CHNHC(ads) on Ru(101̄1) was studied in rev-vdW-DF2, where its total net Bader charge summed over the adsorbate atoms equals -0.81 e, its work function change upon adsorption at one adsorbate per 0.93 nm² equals -0.66 eV and its highest-frequency harmonic mode of the adsorbate equals 3310 cm-1.

Within r2SCAN, B segregant at the coincidence interface between Rh(111) and β-Si₃N₄(0001) (one solute atom per 1.56 nm², matched at 25:3 surface cells, rotated by 30°, Si3N4 strained by 2% and 2%) (remark: this method missed its lab check; an idealized interface, with no sites tried inside the Si3N4; the host has moments that may be an artifact; may not be fully relaxed; includes a transfer of charge that parted faces wouldn't have) is found to have a Rice-Wang ΔW_sep per solute, solute retained on the cleaved Si₃N₄ surface (< 0 embrittling) of 0.88 eV and a solute-induced change in the work of separation per unit area, with the solute left on the Si₃N₄ fracture surface of 0.09 J m-2.

Within LAK on r2SCAN geometries, an O atom (bonded to 3 In and 1 Ga; to 3 In without the defect; 2.67 Å from the defect) at interstitial H (charge -1; as H on metal; nearest metals In at 1.9 Å, In at 1.9 Å, In at 2.9 Å, Zn at 3.3 Å and Ga at 3.4 Å) in a-In–Ga–Zn–O with cation ratio In:Ga:Zn = 2:1:1 (remark: such values missed their lab check; a learned potential made the glass; usually not the lowest form at this charge) is found to have a ¹⁷O quadrupole coupling C_Q (eQV_zz/h) of 3.63 MHz.

N_O-N_O in α-Al₂O₃ (charge +1, spin 1/2, about C1 symmetry, nucleus: Al with 5 O at 1.85 to 1.97 Å and 1 N at 2.04 Å, 2.04 Å from the atom with the most spin) was studied in DD-PBE0 on HSE06 geometries, where its ²⁷Al nuclear quadrupole coupling constant (NQCC) equals 3.09 MHz and its net unpaired spin inside the atomic Voronoi polyhedron equals 0.002 electrons.

polar orthorhombic HfO₂ (space group Pca2₁) (clamped to the polar phase's (101) plane at 0% biaxial strain, in its own lowest orientation) was studied in r2SCAN+rVV10 (remark: not checked against measurements), where its shortest pseudocubic lattice parameter equals 5.019 Å, its intermediate pseudocubic lattice constant equals 5.043 Å and its largest pseudocubic lattice parameter equals 5.231 Å.

A free-standing 1.46 nm diameter [111] nanowire of PtAl (P213) (98 atoms per repeat, as Al49Pt49) was studied in r2SCAN, where its average change in bond distances from the unrelaxed bulk cut to the optimized geometry equals -1.0 % and its maximum transverse internuclear separation d_max in the wire equals 13.5 Å.

Within LAK on r2SCAN geometries, a Zn atom (neighbours O at 1.92, 1.96 and 1.98 Å; nearest metal Zn at 2.74 Å; 1.99 Å from the defect) with the most spin in its sphere at an O vacancy (charge +1; the missing O was bonded to 4 Zn; nearest metals Zn at 2.0 Å, Zn at 2.1 Å, Zn at 2.2 Å, Zn at 3.2 Å and Zn at 3.3 Å) in a-In–Ga–Zn–O with cation ratio In:Ga:Zn = 1:1:4 (remark: not checked against measurements; a learned potential made the glass; the isotropic part lacks core polarization; this form is never the stable one in HSE06) is found to have an a_iso(⁶⁷Zn) of 230 MHz, a smallest-magnitude principal value of the ⁶⁷Zn hyperfine tensor of 218 MHz, a ⁶⁷Zn hyperfine tensor eigenvalue of second-largest magnitude of 220 MHz and a principal value of A(⁶⁷Zn) with the largest magnitude of 250 MHz.

Within r2SCAN, C substituting for Si at the coincidence interface of Si-terminated NiSi2(111) with Ti-terminated TiN(111) (one solute atom per 0.88 nm², matched at 7:12 surface cells, rotated by 10.9°, TiN strained by -2.8% and -2.8%) (remark: this method missed its lab check; an idealized interface, with no sites tried inside the TiN; the conductor would break within itself first) is found to have a Rice-Wang ΔW_sep per solute, solute retained on the cleaved NiSi₂ surface (< 0 embrittling) of 1.92 eV and a solute-induced change in the work of separation per unit area, with the solute left on the NiSi₂ fracture surface of 0.35 J m-2.